Computed values

Ga$_{4}$Sn$_{3}$GeSe$_{4}$ (space group Cm) was studied in SevenNet-l3i5 (machine-learned potential) (remark: doubtful: it includes the strain energy of another functional's geometry), where its energy of mixing from GaGeSe and GaSnSe in the R-3m structure equals 5.428 meV/atom.

Within SevenNet-l3i5 (machine-learned potential), Ga$_{2}$SnGeSe$_{2}$ (space group Cm) (remark: doubtful: it includes the strain energy of another functional's geometry) is found to have an energy of mixing from GaGeSe and GaSnSe in the R-3m structure of 2.372 meV/atom.

Within HISS, Ga$_{4}$SnGe$_{3}$Se$_{4}$ (space group Cm) (remark: doubtful: it includes the strain energy of another functional's geometry) is found to have an energy of mixing from GaGeSe and GaSnSe in the R-3m structure of -0.166 meV/atom.